DFT results

DFT-PBEsol gives rhombohedral GaAlPSb [R3m, No. 160] a minimum optical phonon frequency ω_min at the Γ point (imaginary modes negative) of 66.86 cm-1, a lattice thermal conductivity (κxx + κyy + κzz)/3 at 300 K of 26.65 W m⁻¹ K⁻¹, a κL (⊥ c, 300 K) of 29.02 W m⁻¹ K⁻¹, a κL,c(300 K) of 21.89 W m⁻¹ K⁻¹ and a κl,avg (300 K, no isotope scattering) of 27.14 W m⁻¹ K⁻¹. DFT-HSE06 predicts that trigonal Sc2CH2 [P-3m1, No. 164] has a minimum optical phonon frequency ω_min at the Γ point (imaginary modes negative) of 218.0 cm-1. Stillinger-Weber (force field) gives CdZn2HgSeTe3 [Cm] (+2% biaxial strain in the (001) plane, other dimensions held) a minimum optical phonon frequency ω_min at the Γ point (imaginary modes negative) of 67.27 cm-1. DFT-PBEsol gives 4H-germanium [P63/mmc, No. 194] (-1.6% uniaxial strain along [11-20]) a minimum optical phonon frequency ω_min at the Γ point (imaginary modes negative) of 46.10 cm-1. DFT-r2SCAN predicts that monoclinic Ag2HgSnS3Se [Cm, No. 8] (-2% uniaxial strain along [010]) has a minimum optical phonon frequency ω_min at the Γ point (imaginary modes negative) of 20.64 cm-1. PET-MAD-S 1.6 (machine-learned potential) predicts that CsCl-type LiPd [Pm-3m] (+2% biaxial strain in the (111) plane) has a minimum optical phonon frequency ω_min at the Γ point (imaginary modes negative) of 352.4 cm-1. PET-MAD-S 1.6 (machine-learned potential) gives orthorhombic B4P2AsSb [Pmm2, No. 25] a minimum optical phonon frequency ω_min at the Γ point (imaginary modes negative) of 134.8 cm-1. Experiment gives unstrained Lu2O3 (Ia-3) an electronic permittivity of 4 and a refractive index of 1.9. DFT-PBEsol gives orthorhombic lutetium(III) oxide [Pnma, No. 62] (on the lattice of Y2O3) a minimum optical phonon frequency ω_min at the Γ point (imaginary modes negative) of 27.84 cm-1, an orientationally averaged electronic relative permittivity εr,∞ of 4.916 and a directionally averaged long-wavelength refractive index of 2.217. PET-OMAD-S (machine-learned potential) gives tetragonal Hf4PtPd [P4/mmm, No. 123] (+2.4% uniaxial strain along [001], other dimensions held) a minimum optical phonon frequency ω_min at the Γ point (imaginary modes negative) of 59.47 cm-1. DFT-PBEsol predicts that tetragonal KCo2P2 [I4/mmm, No. 139] has a minimum optical phonon frequency ω_min at the Γ point (imaginary modes negative) of 117.4 cm-1. DFT-PBEsol gives CaAg2InS4 [I-42m] a minimum optical phonon frequency ω_min at the Γ point (imaginary modes negative) of 39.24 cm-1. MACE-MPA-0 (machine-learned potential) gives orthorhombic La3Y3Li3Mg2Al [Imm2, No. 44] a minimum optical phonon frequency ω_min at the Γ point (imaginary modes negative) of 52.51 cm-1. DFT-r2SCAN gives tetragonal ZrPbO4 [I41md, No. 109] a minimum optical phonon frequency ω_min at the Γ point (imaginary modes negative) of 52.87 cm-1. DFT-HSE06 predicts that orthorhombic Rb2LiBi [Cmcm, No. 63] (+2% biaxial strain in the (001) plane, other dimensions held) has a minimum optical phonon frequency ω_min at the Γ point (imaginary modes negative) of 37.88 cm-1. DFT-PBEsol gives CuAu-ordered Ga0.5Al0.5N (+1.12% shear strain between [100] and [001]) a minimum optical phonon frequency ω_min at the Γ point (imaginary modes negative) of 251.8 cm-1, a lattice thermal conductivity (κxx + κyy + κzz)/3 at 300 K of 132.6 W m⁻¹ K⁻¹, a κL (⊥ c, 300 K) of 145.0 W m⁻¹ K⁻¹, a κL,c(300 K) of 107.9 W m⁻¹ K⁻¹ and a κl,avg (300 K, no isotope scattering) of 141.4 W m⁻¹ K⁻¹. DFT-PBEsol predicts that monoclinic Ag2Au2SnPbO4 [C2, No. 5] (+1% biaxial strain in the (001) plane) has a minimum optical phonon frequency ω_min at the Γ point (imaginary modes negative) of 26.43 cm-1.